Calculated properties

## amorphous HfO2 with 6.7 OH/nm², reaction C8H11O2Si* + H2O → C8H12O3Si + H* at a full inhibitor layer of trimethoxy(phenyl)silane (bound by SiPh(OMe)3 + H* → SiC8H11O2* + CH4O; 2.5 per nm²), 1.19 nm² cell, gas at 10 Pa
transition-state theory on rev-vdW-DF2//r²SCAN+rVV10 results
remark: r2SCAN+rVV10 missed its lab check on layers' densities and losses; a higher saddle may lie on the way; one patch of a glass that a learned potential made; with estimated vibrations
log10 of the rate constant of the reaction from the adsorbed state in s⁻¹ (250 °C): 1.8

## Mo(110)-(2×1)-O (0.5 ML, threefold hollow sites), reaction Ru(tmm)(CO)3 → RuC6H6O2* + CO* (Ru(tmm)(CO)3 = tricarbonyl(trimethylenemethane)ruthenium) at a full inhibitor layer of (dimethylamino)trimethylsilane (bound by SiMe3(NMe2) → SiC3H9* + C2H6N*; 1.1 per nm²), less one molecule per cell,, 1.82 nm² cell, gas at 10 Pa
transition-state theory on rev-vdW-DF2//r²SCAN+rVV10 results
remark: not checked against measurements; from a constrained structure, not a true saddle; with estimated vibrations
log10 of the rate constant of the reaction from the adsorbed state in s⁻¹ (250 °C): 12.0

## amorphous Al2O3 with 7.2 OH/nm², reaction O-[C3H9Si]* + WOCl4 → O-WOCl3* + [C3H9Si]Cl at a full inhibitor layer of (dimethylamino)trimethylsilane (bound by SiMe3(NMe2) + H* → SiC3H9* + C2H7N; 2.7 per nm²), less one molecule per cell,, 1.11 nm² cell, gas at 10 Pa
transition-state theory on ωB97M-V//r²SCAN+rVV10 results
remark: not checked against measurements; one patch of a glass that a learned potential made; the slab has a lower form; with estimated vibrations
log10 of the rate constant of the reaction from the adsorbed state in s⁻¹ (400 °C): 2.7

## native-oxide model for ruthenium consisting of a disordered RuO2 layer on Ru(0001) with 3.8 OH per square nanometre, reaction AlMe2(OiPr) → C5H12AlO* + H* (by C-H scission; AlMe2(OiPr) = isopropoxodimethylaluminium), 1.57 nm² cell, gas at 10 Pa
transition-state theory on rev-vdW-DF2//r²SCAN+rVV10 results
remark: this method missed its lab check on sticking probabilities; a lower, reacted state exists; its electronic state is in doubt; one patch of a glass that a learned potential made; other bonds change too; the adsorbed molecule has a nearly broken bond; the reference surface relaxed to a lower form; with estimated vibrations
log10 of the rate constant of the reaction from the adsorbed state in s⁻¹ (250 °C): -6.4

## bare Ru(0001), reaction Hf(NMe2)4 → C8H23HfN4* + H* (by C-H scission; Hf(NMe2)4 = tetrakis(dimethylamido)hafnium) at a full inhibitor layer of butyltrihydroxysilane (bound by Si(nBu)(OH)3 → SiC4H11O3* + ½ H2; 5.1 per nm²), less one molecule per cell,, 1.57 nm² cell, gas at 10 Pa
transition-state theory on optB88-vdW//r²SCAN+rVV10 results
remark: not checked against measurements; from a constrained structure, not a true saddle; the reference layer relaxed to a lower form; with estimated vibrations
log10 of the rate constant of the reaction from the adsorbed state in s⁻¹ (250 °C): -15.9

## bare Cu(100) surface, reaction [C4H9S]* + Ru(EtCp)2 → EtCp* + [C4H9S]Ru(EtCp) (Ru(EtCp)2 = bis(ethylcyclopentadienyl)ruthenium) at a full inhibitor layer of butanethiol (bound by BuSH → C4H9S* + ½ H2; 5.9 per nm²), 1.01 nm² cell, gas at 10 Pa
transition-state theory on optB88-vdW//r²SCAN+rVV10 results
remark: not checked against measurements; a surface atom is drawn up, over an unknown barrier; an inhibitor lifts off the surface, over an unknown barrier; crowded by its periodic images; from a constrained structure, not a true saddle; with estimated vibrations
log10 of the rate constant of the reaction from the adsorbed state in s⁻¹ (250 °C): -28.5

## amorphous SiO2 with 4.1 OH per nm², reaction O-H* + RuCpEt(CO)2 → O-Ru(C5H5)(CO)2* + C2H6 (RuCpEt(CO)2 = dicarbonyl(cyclopentadienyl)(ethyl)ruthenium) at a full inhibitor layer of acetic acid (bound by AcOH + OH* → C2H3O2* + H2O; 3.4 per nm²), less one molecule per cell,, 1.45 nm² cell, gas at 10 Pa
transition-state theory on optB88-vdW//r²SCAN+rVV10 results
remark: not checked against measurements; one patch of a glass that a learned potential made; the slab has a lower form; with estimated vibrations
log10 of the rate constant of the reaction from the adsorbed state in s⁻¹ (250 °C): -0.6

## model of the native oxide film on cobalt, wurtzite CoO(0001) with bridging OH at a surface density of 5.7 nm⁻², reaction O-[C3H9Si]* + Ru(EtCp)2 → O-Ru(EtCp)* + [C3H9Si]EtCp (Ru(EtCp)2 = bis(ethylcyclopentadienyl)ruthenium) at a full inhibitor layer of (dimethylamino)trimethylsilane (bound by SiMe3(NMe2) + H* → SiC3H9* + C2H7N; 2.8 per nm²), 1.40 nm² cell, gas at 10 Pa
transition-state theory on rev-vdW-DF2//r²SCAN+rVV10 results
remark: not checked against measurements; from a constrained structure, not a true saddle; this method nearly closes the oxide's gap; with estimated vibrations
log10 of the rate constant of the reaction from the adsorbed state in s⁻¹ (250 °C): -46.1

## a-WO3 surface (4.1 OH nm⁻²) representing the native oxide of tungsten, reaction Mo(NMe2)4 → Mo(NMe2)3* + NMe2* (Mo(NMe2)4 = tetrakis(dimethylamido)molybdenum), 1.46 nm² cell, gas at 10 Pa
transition-state theory on rev-vdW-DF2//r²SCAN+rVV10 results
remark: this method missed its lab check on sticking probabilities; from a constrained structure, not a true saddle; its electronic state is in doubt; one patch of a glass that a learned potential made; with estimated vibrations
log10 of the rate constant of the reaction from the adsorbed state in s⁻¹ (250 °C): 10.3

## β-Si3N4(0001) with 6.0 OH and 6.0 NH per nm², carrying the product of O-H* + Ru(PhEt)(Et-chd) → O-Ru(PhEt)(Et-chd·H)*, reaction Ru(PhEt)(Et-chd·H)* + H2 → RuH(PhEt)(Et-chd·H)* + H* (with that H on an atom that held the fragment), 1.50 nm² cell, gas at 10 Pa
transition-state theory on optB88-vdW//r²SCAN+rVV10 results
remark: not checked against measurements; a lower path may exist; the slab has a lower form; with estimated vibrations
log10 of the rate constant of the reaction from the adsorbed state in s⁻¹ (250 °C): 2.1

## Si0.5Ge0.5(100)-(2×1), with one Cl on each dimer atom, reaction PH2(tBu) → PH(tBu)* + H* (PH2(tBu) = (tert-butyl)phosphine), 1.22 nm² cell, gas at 10 Pa
transition-state theory on optB88-vdW//r²SCAN+rVV10 results
remark: r2SCAN+rVV10 missed its lab check on sticking probabilities; a lower, reacted state exists; one random arrangement of the alloy; with estimated vibrations
log10 of the rate constant of the reaction from the adsorbed state in s⁻¹ (250 °C): 3.3

## bare W(110) surface, reaction [C6H5N]H* + SiH3(NSi2H6) → [C6H5N]SiH3* + disilazane at a full inhibitor layer of aniline (bound by aniline → C6H6N* + ½ H2; 2.7 per nm²), 1.48 nm² cell, gas at 10 Pa
transition-state theory on optB88-vdW//r²SCAN+rVV10 results
remark: not checked against measurements; from a constrained structure, not a true saddle; with estimated vibrations
log10 of the rate constant of the reaction from the adsorbed state in s⁻¹ (250 °C): 1.8

## TiN(100) (clean surface), reaction RuCpEt(CO)2 → RuC9H10O2* (in which its C bonds to the surface's N; RuCpEt(CO)2 = dicarbonyl(cyclopentadienyl)(ethyl)ruthenium), 1.16 nm² cell, gas at 10 Pa
transition-state theory on rev-vdW-DF2//r²SCAN+rVV10 results
remark: this method missed its lab check on sticking probabilities; the saddle may be that of another motion
log10 of the rate constant of the reaction from the adsorbed state in s⁻¹ (250 °C): 4.6

## clean WC(0001) (W-terminated), reaction HfCp(NMe2)3 → Hf(NMe2)3* + C5H5* (HfCp(NMe2)3 = (cyclopentadienyl)tris(dimethylamido)hafnium), 0.88 nm² cell, gas at 10 Pa
transition-state theory on rev-vdW-DF2//r²SCAN+rVV10 results
remark: this method missed its lab check on sticking probabilities; a higher saddle may lie on the way; crowded by its periodic images; with estimated vibrations
log10 of the rate constant of the reaction from the adsorbed state in s⁻¹ (250 °C): -0.1

## bare cubic TaN(100), distorted, reaction Mo(C6H6)2 → Mo(C6H6)* + C6H6*, 1.54 nm² cell, gas at 10 Pa
transition-state theory on optB88-vdW//r²SCAN+rVV10 results
remark: r2SCAN+rVV10 missed its lab check on sticking probabilities; a lower, reacted state exists; a structure isn't fully relaxed; from a constrained structure, not a true saddle; its electronic state is in doubt; the ideal slab's distortion is peculiar to this cell; with estimated vibrations
log10 of the rate constant of the reaction from the adsorbed state in s⁻¹ (250 °C): 12.4
log10 of the reaction probability per collision (250 °C): 0.0

## NiAl(110) (clean surface), reaction BuSH → SH* + C4H9* (BuSH = butanethiol), 0.92 nm² cell, gas at 10 Pa
transition-state theory on optB88-vdW//r²SCAN+rVV10 results
remark: r2SCAN+rVV10 missed its lab check on sticking probabilities; with estimated vibrations
log10 of the rate constant of the reaction from the adsorbed state in s⁻¹ (250 °C): 2.4

## bare Pt(111) surface, reaction Ru(tmm)(CO)3 → Ru(tmm)(CO)2* + CO* (Ru(tmm)(CO)3 = tricarbonyl(trimethylenemethane)ruthenium) at a full inhibitor layer of butylphosphonic acid (bound by BuPO3H2 → PC4H10O3* + ½ H2; 4.8 per nm²), less one molecule per cell,, 1.67 nm² cell, gas at 10 Pa
transition-state theory on rev-vdW-DF2//r²SCAN+rVV10 results
remark: not checked against measurements; from a constrained structure, not a true saddle; the reference layer relaxed to a lower form; the top may be a constrained point on the way into the layer; with estimated vibrations
log10 of the rate constant of the reaction from the adsorbed state in s⁻¹ (250 °C): -8.7

## hydroxylated monoclinic ZrO2(-111), with 4.5 bridging OH per nm², carrying the product of O-H* + MoOF4 → O-MoOF3* + HF, reaction MoOF3* + H2 → MoHF3(OH)*, 1.33 nm² cell, gas at 10 Pa
transition-state theory on optB88-vdW//r²SCAN+rVV10 results
remark: not checked against measurements; includes a rearrangement of the surface; with estimated vibrations
log10 of the rate constant of the reaction from the adsorbed state in s⁻¹ (250 °C): -2.2

## H-terminated Si(110) (one H per top-layer Si atom), reaction Si-H* + HfCp(NMe2)3 → Si-Hf(NMe2)3* + CpH (HfCp(NMe2)3 = (cyclopentadienyl)tris(dimethylamido)hafnium), 1.25 nm² cell, gas at 10 Pa
transition-state theory on HSE06-D3(BJ)//r²SCAN+rVV10 results
remark: r2SCAN+rVV10 missed its lab check on sticking probabilities; with estimated vibrations
log10 of the rate constant of the reaction from the adsorbed state in s⁻¹ (250 °C): -9.6

## amorphous MoO3 with an OH density of 4.1 nm⁻², as a model of native Mo oxide, reaction Ru(tmm)(CO)3 → Ru(tmm)(CO)2* + CO (Ru(tmm)(CO)3 = tricarbonyl(trimethylenemethane)ruthenium) at a full inhibitor layer of bis(dimethylamino)dimethylsilane (bound by SiMe2(NMe2)2 + H* → SiC4H12N* + C2H7N; 2.0 per nm²), less one molecule per cell,, 1.46 nm² cell, gas at 10 Pa
transition-state theory on optB88-vdW//r²SCAN+rVV10 results
remark: not checked against measurements; an unconfirmed saddle; one patch of a glass that a learned potential made; with estimated vibrations
log10 of the rate constant of the reaction from the adsorbed state in s⁻¹ (250 °C): -3.7

## Ge(100)-(2×1) with two H per dimer, one on each dimer atom, reaction Ge-H* + Ru(EtCp)2 → Ge-Ru(EtCp)* + EtCpH (Ru(EtCp)2 = bis(ethylcyclopentadienyl)ruthenium), 1.28 nm² cell, gas at 10 Pa
transition-state theory on HSE06-D3(BJ)//r²SCAN+rVV10 results
remark: r2SCAN+rVV10 missed its lab check on sticking probabilities; a lower path may exist; with estimated vibrations
log10 of the rate constant of the reaction from the adsorbed state in s⁻¹ (250 °C): -3.3

## amorphous Ta2O5 with 4.7 OH per nm², reaction Mo(MeCp)(CO)2(NO) → Mo(CO)2(NO)* + MeCp* (Mo(MeCp)(CO)2(NO) = dicarbonyl(methylcyclopentadienyl)(nitrosyl)molybdenum), 1.27 nm² cell, gas at 10 Pa
transition-state theory on HSE06-D3(BJ)//r²SCAN+rVV10 results
remark: r2SCAN+rVV10 missed its lab check on sticking probabilities; one patch of a glass that a learned potential made; the saddle may be that of another motion; the slab has a lower form; with estimated vibrations
log10 of the rate constant of the reaction from the adsorbed state in s⁻¹ (250 °C): -4.9

## clean (001) surface of C54-TiSi2, reaction [C5H4N]* + HfCl4 → Cl* + [C5H4N]HfCl3* at a full inhibitor layer of pyridine (bound by pyridine → C5H4N* + H*; 3.8 per nm²), less one molecule per cell,, 1.57 nm² cell, gas at 10 Pa
transition-state theory on rev-vdW-DF2//r²SCAN+rVV10 results
remark: not checked against measurements; a lower path may exist; from a constrained structure, not a true saddle; the slab has a lower form; the top may be a constrained point on the way into the layer; with estimated vibrations
log10 of the rate constant of the reaction from the adsorbed state in s⁻¹ (250 °C): -6.0

## bare Co(0001) surface, reaction Ru(tmm)(CO)3 → Ru(tmm)(CO)2* + CO* (Ru(tmm)(CO)3 = tricarbonyl(trimethylenemethane)ruthenium) at a full inhibitor layer of butanal (bound by butanal → C4H7O* + ½ H2; 6.1 per nm²), 1.47 nm² cell, gas at 10 Pa
transition-state theory on optB88-vdW//r²SCAN+rVV10 results
remark: not checked against measurements; from a constrained structure, not a true saddle; the inhibitors move aside, over an unknown barrier; with estimated vibrations
log10 of the rate constant of the reaction from the adsorbed state in s⁻¹ (250 °C): -45.9